Calculated properties

compound; functional; valence band offset (CdTe relative to LaFeO3) [eV]; conduction band offset (CdTe relative to LaFeO3) [eV]
F-43m CdTe(110) on Pnma LaFeO3(100); r²SCAN+rVV10 with HSE06 band edges; 1.61; -0.76